First-principles data

| compound | space group | system | functional | remark | result |
|---|---|---|---|---|---|
| Ge7O40SnSr24 | Imm2 | - | G0W0 with the Bethe-Salpeter equation (from r2SCAN) | - | computed optical gap by G0W0 and the Bethe-Salpeter equation 4.43 eV; computed binding energy of the exciton that the optical gap counts 0.56 eV |
| (0001) NiRh3Sr2 surface | R-3m | - | r2SCAN meta-GGA | on (0001), O next to Sr, H to Rh | energy of H2O's fragments side by side in r2SCAN -1.93 eV |
| Sr16Co7ScNb8O48 | Fm-3m | - | HSE06 hybrid DFT | - | formation energy -2.68 eV/atom |
| Mg2SSe2Zn | Cmc21 | - | r2SCAN+rVV10 | - | flatness of the equilibrium shape 1.04; share of the equilibrium shape on its main form of face 23 %; mean surface energy of the equilibrium shape 0.66 J/m²; formation energy of a 5 nm particle -1.161 eV per atom |
| ThNiSn | F-43m | (110) surface, no spin | r2SCAN+rVV10 | - | surface energy 1.68 J/m2 |
| wurtz-kesterite CZSiS | - | - | a search for surface states (r2SCAN) | - | computed semilocal surface band gap 1.98 eV |
| AlBi12In3O28 | C2 | no spin | r2SCAN meta-GGA | - | volume 14.3 Å³/atom |
| Fe2BeSi | Fm-3m | no spin | r2SCAN meta-GGA | - | formation energy -0.13 eV/atom |